## substitutional Cl at the O site in a-InGaZnO with In:Ga:Zn = 1:3:6, charge +1, as a chloride ion, with Cl bonded to Ga at 2.30 Å, Zn at 2.57 Å, In at 2.74 Å
r2SCAN results
remark: a learned potential made the glass
harmonic wavenumber of the highest localised defect vibration (host immobilised): 251 cm^-1
Bader charge q_Bader of that Cl: -0.63 e

## interstitial H2O (molecular or as 2 OH) in a-In-Ga-Zn-O with In:Ga:Zn = 3:1:2, charge 0, as two hydroxyls, with O bonded to Ga at 1.86 Å, Zn at 2.02 Å, and O bonded to In at 2.11 Å, In at 2.33 Å
r2SCAN results
remark: a learned potential made the glass
harmonic wavenumber of the highest localised defect vibration (host immobilised): 3774 cm^-1
average net Bader charge on that O: -1.28 e

## substitutional F at the O site in a-InGaZnO with In:Ga:Zn = 2:3:1, q = +1, In–F–In bridging fluoride, bond lengths 2.11 and 2.24 Å
r2SCAN results
remark: a learned potential made the glass
harmonic wavenumber of the highest localised defect vibration (host immobilised): 404 cm^-1
Bader charge q_Bader of that F: -0.78 e

## interstitial Cl in amorphous Ga-Zn-O with an Ga/Zn atomic ratio of 5/1, charge -1, as a chloride ion, with Cl bonded to Ga at 2.34 Å, Ga at 2.42 Å
r2SCAN results
remark: a learned potential made the glass
harmonic wavenumber of the highest localised defect vibration (host immobilised): 292 cm^-1
Bader charge q_Bader of that Cl: -0.65 e